## CdCl4Na2 in No. 65
PET-OMAD-S (machine-learned potential) results
volume per atom: 25.0 Å^3/atom

## Ba3CaZn4Sn4 in C2/m
PBEsol results
volume per atom: 28.9 Å^3/atom

## Au3LaPt in No. 44
PET-MAD-S 1.6 (machine-learned potential) results
volume per atom: 21.0 Å^3/atom

## As4Ge6PSb in No. 8
rev-vdW-DF2 results
volume per atom: 23.9 Å^3/atom

## BiO4Sc in No. 65
MACE-MPA-0 (machine-learned potential) results
volume per atom: 13.5 Å^3/atom

## Al3AuHfNiPtZr2 in No. 44
r2SCAN results
volume per atom: 17.3 Å^3/atom

## ZrIrSi in Pnma
r2SCAN results
volume per atom: 16.0 Å^3/atom

## Cs2SeTe3Ti2 in No. 1
r2SCAN results
volume per atom: 41.3 Å^3/atom

## Ga4IrNiSr2 in No. 6
PET-OMat-S (machine-learned potential) results
volume per atom: 21.1 Å^3/atom

## GeHgO3 in No. 167
PBEsol results
volume per atom: 10.8 Å^3/atom

## Co2Mn in No. 63
r2SCAN results
volume per atom: 10.0 Å^3/atom

## Ir3Al4 in C2/m
PET-MAD-S 1.6 (machine-learned potential) results
volume per atom: 14.8 Å^3/atom

## wurtsalt ZnZrN2 in P3m1
r2SCAN results
volume per atom: 12.3 Å^3/atom

## Co3FeNi12 in No. 38
SevenNet-0 (machine-learned potential) results
volume per atom: 10.9 Å^3/atom

## As2Li4Sr in No. 166
PET-OMAD-S+D3(BJ) (machine-learned potential) results
volume per atom: 17.5 Å^3/atom

## AgCu2La8 in No. 12
r2SCAN results
volume per atom: 30.7 Å^3/atom

## AlIn2Sb3 in No. 44
PET-OMAD-S (machine-learned potential) results
volume per atom: 25.7 Å^3/atom

## Co3Mo2Si4 in No. 44
MACE-MPA-0 (machine-learned potential) results
volume per atom: 14.0 Å^3/atom

## CoGe2Hf2NiSi2 in No. 6
PBEsol results
volume per atom: 14.5 Å^3/atom

## InNi6Sc8Sn in No. 10
PBEsol results
volume per atom: 16.8 Å^3/atom

## NbRuP in Pnma
r2SCAN results
volume per atom: 14.1 Å^3/atom

## ScSe2 in No. 2
rVV10 results
volume per atom: 25.8 Å^3/atom

## SbSiTi in No. 129
r2SCAN results
volume per atom: 17.9 Å^3/atom

## IrMg6Pd2 in No. 164
SCAN+rVV10 results
volume per atom: 16.7 Å^3/atom